According to DFT (r2SCAN), wz-GaN:Mg,Ge with 4.17% Mg and 4.17% Ge as percentages of all cation sites (σ = 0, single SQS configuration, Ga₄₄Mg₂Ge₂N₄₈) (remark: not checked against measurements) has an ε_⊥(0) relative to c at fixed strain of 9.60 and a static dielectric constant along c at fixed strain of 10.61.
According to PBE0-D3(BJ)//ωB97X-D3(BJ), gaseous ZrFCl (name: chlorofluorozirconium) (remark: not a one-electron transition, so may not be a spectrum's first strong band) has a first vertical ionization energy of 7.44 eV.
According to r²SCAN+rVV10, MoCl5 adsorbed on a full inhibitor layer of acetylacetone (enol) (bound by Hacac → C5H7O2* + H*; 2.6 per nm²) on clean TiSi₂(001) with the C54 structure (1.57 nm² surface unit cell) (remark: the adsorbed precursor is ionized, so this holds only at about one per cell; the slab has a lower form) has a shortest Mo–H distance between the molecule and an inhibitor (Mo in the molecule, H in the inhibitor) of 3.01 Å, a vertical distance of the precursor's Mo above the undisturbed layer's highest heavy atom of 1.6 Å and a Bader charge of the adsorbate of -0.91 e.
At the LC-ωPBE-D3(BJ)/SMD//B3LYP-D4 level, the aqueous cleavage of the Si-Si bond of SiH2(OH)-SiH2CH3 (a cluster model of carbon-doped silicon) by F⁻ (plus 3 explicit H2O, etchant conc. 1 M, proceeding associatively) (remark: this method missed its lab check) shows a Δ‡G at 25 °C (greatest increase from the reactants or any preceding local minimum) of 105.2 kJ/mol and a log10 of the pseudo-first-order Eyring rate constant per bond in s⁻¹ at 25 °C and 1 mol/L etchant of -5.6.
According to r²SCAN+rVV10, an N atom (in C8H24N4Ta; bonded to 2 C and Ta, and to Si of the surface) of reacted Ta(NMe2)5 (split into C6H18N3Ta (on Si) and 2 × C2H6N (on Si)) on clean (100) surface of silicon with p(2×2) ordering of buckled dimers (θ = 0.85 nm⁻²) (remark: other products may be lower) has an internuclear distance of the nitrogen-carbon bond of 1.48 Å, an internuclear distance of the nitrogen-tantalum bond of 2.70 Å, a N(adsorbate)-Si(surface) bond distance of 1.86 Å and a vertical distance above the highest heavy atom of the adsorbate-free surface of 1.3 Å.
According to dielectric-dependent range-separated hybrid r²SCAN, W on Se's site beside a vacancy of Se across the layer in free-standing monolayer 2H-WSe2 (remark: such values missed their lab check) has a trap level E_t − E_v (0/-) of 1.89 eV, a trap depth E_c − E_t (0/-) of 0.68 eV and a (0/-1) transition level referenced to vacuum of -3.87 eV.
According to r²SCAN-D4//ωB97X-D3(BJ), the gas-phase dissociation ZrMeF3 → ZrMeF2 + F (remark: not checked against measurements) has a D_0 of 6.84 eV.
At the PBE0-D3(BJ) level, gaseous SiMe3(CF3) shows a shortest Si–C bond distance between the central atom and a ligand of 1.863 Å, a max. Si-C bond length (central atom to ligand) of 1.939 Å, an intrinsic atomic orbital charge on the central Si of 1.14 e and a Bader charge of the central Si atom of 2.83 e.
According to r²SCAN+rVV10, the band of the torsion of CH3 bonded to N (mixed with the skeletal bend at Hf bonded to Ge and three N; 3 modes per cell) at the reacting site after the step Ge-H* + Hf(NMe2)4 → Ge-Hf(NMe2)3* + HNMe2 on Ge(100)-(2×1):H with one H bonded to each Ge of every dimer (1.3 nm² supercell) (remark: the product may have lower forms) has a weight of the assigned motion in the band of 64 %.
At the r²SCAN+rVV10 level, the reaction O-Zr(NMe2)3* + H → O-Zr(NMe2)2(NMeCH2)* + H2 (hydrogen abstraction by a radical; following O-H* + Zr(NMe2)4 → O-Zr(NMe2)3* + HNMe2; the grafted Zr is bonded to one O and one OH of the surface) on α-cristobalite SiO2(101) with 4.9 single silanols per nm² (1.63 nm² cell) shows a zero-point vibrational energy (ZPVE) correction to the adsorption energy of the reactant before it reacts of -0.01 eV and a change in zero-point energy from the separated reactants to the separated products of -0.09 eV.
According to DFT (r2SCAN), a Ga atom (bonded to 4 O; to 5 O without the defect; 3.11 Å from the defect) at interstitial H (charge -1; as a hydroxyl; nearest metals Ga at 2.4 Å, Zn at 2.5 Å, Zn at 2.5 Å, Zn at 2.9 Å and Ga at 3.1 Å) in a-InGaZnO₄ (low density, 5.53 g/cc) (remark: not checked against measurements; a learned potential made the glass; it may ionize in a larger cell; metals trap two of the electrons, and in HSE06 such forms are almost never as stable as charge +1; includes a lasting rearrangement of the glass; without the cell's charged background, about 0.2 eV higher per unit of positive charge; with the core hole its sign may differ) has an initial-state Ga 1s core-level binding energy shift relative to the Ga average in the defect-free film of 0.04 eV and an initial-state gallium 1s core-electron binding energy minus that of the same atom without the defect of 0.01 eV.
At the ωB97M-V//ωB97X-D3(BJ) level, the gas-phase dissociation AsH(CF3) → As(CF3) + H (remark: not checked against measurements) shows a D_0 of 2.94 eV.